Computed values

| Compound | Space group | Case | Theory | Remark | Result |
|---|---|---|---|---|---|
| tetragonal SiWSe5 | I4mm, No. 107 | - | DFT-PBEsol | - | computed Eg 0.0 eV |
| trigonal rubidium hexafluoroplatinate(IV) (Rb2PtF6) | P-3m1, No. 164 | sheared by +2.25% between the [11-20] and [1-100] axes | DFT-r2SCAN | - | static k value 5 |
| Zr2SiGe | Pmmm | - | DFT-r2SCAN | - | theoretical density 6.236 g/cm^3; ⟨dNN⟩ 2.738 angstrom; unit-cell edge length a 3.793 angstrom; b-axis lattice constant 3.950 angstrom; cell length c 5.031 angstrom; average distance from the Zr site to its 12 nearest neighbors 3.029 angstrom |
| monoclinic MgZnCl4 | C2/m, No. 12 | +1.2% biaxial strain parallel to (100) | DFT (LDA) | - | electron band mass 0.40 mₑ |
| CdBi2 | P6/mmm | - | DFT-PBE | - | B0 44 GPa |
| cubic RuSi2 | Fm-3m, No. 225 | - | LDA+SOC | - | DOS at EF 0.840 states/eV per atom; mean Fermi velocity ⟨vF⟩ 5.071 10⁵ m/s |
| YSc2N3 | Immm | - | DFT (LDA) | - | lowest q = 0 optical phonon frequency ν_opt (minus sign if imaginary) 158.0 cm-1 |
| SnGeSb4Te8 | - | two-dimensional crystal, biaxially strained in plane by +2% | MACE-MPA-0 (machine-learned potential) | - | E_strain 4.675 meV/atom; average in-plane stress (tensile positive) 1.529 N/m |
| orthorhombic InGaNSb | Pmm2, No. 25 | - | DFT-PBEsol | - | volume per atom 21 Å³/atom |
| monoclinic CdMnSe2 | Cm, No. 8 | - | DFT-r2SCAN | doubtful | reciprocal of the direction-averaged inverse hole effective mass 0.456 mₑ |
| rhombohedral V3Pb4O13Se | R3m, No. 160 | - | PBE+U | - | ΔEf -1.9 eV atom⁻¹ |
| orthorhombic CdHgZnS3 | Imm2, No. 44 | - | DFT-PBE | - | electron band mass 0.08 mₑ |